According to DFT-PBEsol, intermetallic Ag5Cd3Al4 (P-6m2) has a magnetization M of 0.00 μB/atom.
At the r²SCAN+rVV10 level, CdPd2Te6 (R-3) shows a magnetization M of 0.00 μB/atom.
According to DFT-r2SCAN, intermetallic Mg6HgIn (P-6m2) has a magnetization M of 0.00 μB/atom.
According to DFT-r2SCAN, K8Zr18N27 (potassium zirconium nitride) (P-3m1) has a magnetization M of 0.00 μB/atom.
According to DFT-r2SCAN, AsGdO4 (P2_1/c) (remark: the magnetic order is undecided) has a magnetization M of 1.17 μB/atom.
At the DFT-r2SCAN level, intermetallic Ni3In4 (C2/m) shows a magnetization M of 0.00 μB/atom.
According to DFT-r2SCAN, CdAl3Sb3Se (R3m) has a magnetization M of 0.00 μB/atom.
According to DFT-HSE06, In3TaS4 (indium tantalum sulfide) (I-43m) has a magnetization M of 0.00 μB/atom.
According to r²SCAN+rVV10, intermetallic CsTi3SnBi3 (R-3m) has a magnetization M of 0.00 μB/atom.
According to r²SCAN+rVV10, AlAs2Cs6Li5Se2Te2 (Ibam) has a magnetization M of 0.00 μB/atom.
At the DFT-r2SCAN level, Ir4Hg2Al3 (I4/mmm) shows a magnetization M of 0.00 μB/atom.
According to DFT-r2SCAN, intermetallic Ti2PbBi (C2) has a magnetization M of 0.00 μB/atom.
At the DFT-r2SCAN level, HfCu6Al6 (Immm) shows a magnetization M of 0.00 μB/atom.
According to DFT-r2SCAN, GeO5Pb3 (Pmc2_1) has a magnetization M of 0.00 μB/atom.
According to r²SCAN+rVV10, Zr2NbTe2 (zirconium niobium telluride) (I4/mmm) has a magnetization M of 0.00 μB/atom.
According to r²SCAN+D4, Th2C (thorium carbide) (R-3m) has a magnetization M of 0.05 μB/atom.
According to DFT-r2SCAN, Sc4Hf2C4NBr (P-3m1) has a magnetization M of 0.00 μB/atom.
At the r²SCAN+rVV10 level, intermetallic CsHg2 (Imma) shows a magnetization M of 0.00 μB/atom.
According to DFT-r2SCAN, ordered Hg0.25Cd0.75O (I-42m) has a magnetization M of 0.00 μB/atom.
At the DFT-HSE06 level, wurtsalt N2ZnZr shows a magnetization M of 0.00 μB/atom.
At the DFT-r2SCAN level, La4AcNi2Pd2In (P2/m) shows a magnetization M of 0.00 μB/atom.
According to DFT-HSE06, TiSn2O6 (titanium tin oxide) (P4_2/mnm) has a magnetization M of 0.00 μB/atom.
According to DFT-r2SCAN, HfFeP (hafnium iron phosphide) (Pnma) has a magnetization M of 0.00 μB/atom.
According to r²SCAN+rVV10, K3Sb6Te4Ti8 (R-3m) has a magnetization M of 0.00 μB/atom.
At the HSEsol level, Mg26Se27Si (F-43m) shows a magnetization M of 0.00 μB/atom.
According to DFT-r2SCAN, TlY2BiO7 (thallium yttrium bismuth oxide) (C222_1) has a magnetization M of 0.00 μB/atom.
At the DFT-r2SCAN level, intermetallic Ni3Cu2 (I4/mmm) (remark: the magnetic order is undecided) shows a magnetization M of 0.42 μB/atom.
At the DFT-r2SCAN level, Al2Be4Ge2MgN8 (P2/c) shows a magnetization M of 0.00 μB/atom.
At the r²SCAN+rVV10 level, intermetallic NbVPt4 (Pmmm) shows a magnetization M of 0.00 μB/atom.
According to DFT-HSE06, Ag23As7HgO32S (P1) has a magnetization M of 0.00 μB/atom.
According to r²SCAN+rVV10, AlZr2Te2 (aluminum zirconium telluride) (I4/mmm) has a magnetization M of 0.00 μB/atom.
At the r²SCAN+U level, NaMn2FeO6 (sodium manganese iron oxide) (C2/m) (remark: the magnetic order is undecided) shows a magnetization M of 0.10 μB/atom.